Calculated properties

## amorphous SiO2 with 4.1 OH per nm², tetrakis(dimethylamido)hafnium adsorbed on a full inhibitor layer of HCOOH (bound by HCOOH + OH* → CHO2* + H2O; 4.1 per nm²), less one molecule per cell,, 1.45 nm² cell
transition-state theory on optB88-vdW//r2SCAN+rVV10 results
remark: not checked against measurements; one patch of a glass that a learned potential made; the slab has a lower form; with estimated vibrations
k_B T² d ln k_des/dT for molecular desorption at 250 °C: 1.11 eV
log10 of the molecular desorption rate constant in s⁻¹ at 150 °C: 9.0
log10 of the molecular desorption rate constant in s⁻¹ at 250 °C: 11.6

## Ta2N (P-31m), Li on Ta's site, rich limits set by the pure elements or spontaneous vacancies, ignoring other compounds
RPBE on r2SCAN geometries results
remark: not checked against measurements
solution energy of Li under Ta-rich conditions, relative to bulk Li: 0.78 eV
solution energy of Li under N-rich conditions, relative to bulk Li: -0.40 eV

## gas-phase reaction Al(C2H5)2(EtCp) → Al(C2H5)2(CH3) + cyclo[C(CH2)CHCHCHCH]
rev-vdW-DF2//PBE0-D3(BJ) results
remark: the same calculation in ωB97M-V missed its lab check on main-group barriers; a bond opens before this saddle, over an unknown barrier
enthalpy of activation at 298 K for a single step: 159.8 kJ/mol

## amorphous In-Ga-Zn-O (In:Ga:Zn = 1:3:6), O atom (neighbours Ga at 1.85 Å (which has 4 O), Zn at 1.93 Å (4 O), Zn at 1.98 Å (4 O); H at 2.18 Å; 2.18 Å from the defect) at interstitial H (charge 0; as H on metal; nearest metals Zn at 1.8 Å, Zn at 1.8 Å, Ga at 2.9 Å, Ga at 2.9 Å and Zn at 3.2 Å)
HSE06 on r2SCAN geometries results
remark: a learned potential made the glass; the structure isn't a minimum in HSE06; this form is never the stable one in HSE06
site-projected s spin magnetisation (PAW sphere): 0.007 electrons
p-orbital spin population in the atom's PAW sphere: 0.189 electrons

## Ru(0001), with a quarter layer of O in hcp hollows (2×2), Zr atom (bonded to 4 N, and to O and Ru of the surface) of intact adsorbed Zr(NMe2)4, coverage 0.99 per nm²
r2SCAN ΔSCF on r2SCAN+rVV10 geometries results
remark: not checked against measurements; less sure for a transition metal in a compound
core-level Zr 3d5/2 binding-energy shift (relative to Zr bonded to 4 N in gaseous Zr(NMe2)4, after adding the adsorbate-free surface's work function): 0.21 eV
initial-state part of the Zr 3d5/2 shift (relative to Zr bonded to 4 N in gaseous Zr(NMe2)4, after adding the adsorbate-free surface's work function): 2.36 eV
final-state (screening) part of the Zr 3d5/2 shift (relative to Zr bonded to 4 N in gaseous Zr(NMe2)4, after adding the adsorbate-free surface's work function): -2.15 eV

## gas-phase dissociation SnMe3(O2CH) → SnMe2(O2CH) + CH3
B2GP-PLYP-D3(BJ)//ωB97X-D3(BJ) results
remark: not checked against measurements
bond cleavage energy at 0 K: 2.93 eV

## lithium- and silicon-codoped wurtzite AlN, with 4.17% and 8.33% of cation sites occupied, respectively, stress-free, one quasi-random Al42Si4Li2N48 cell
HSE06 results
open-circuit longitudinal sound velocity along the c axis: 11.08 km/s

## tetragonal P42/nmc ZrO₂ with Ge substituting 6.25% of the cations, clamped to the polar phase's (111) plane at +2% biaxial strain, in its own lowest orientation, one quasi-random Zr30Ge2O64 cell
PBEsol results
remark: not checked against measurements; the tetragonal cell is distorted, and is tetragonal only on average
average high-frequency dielectric constant ε_∞: 5.44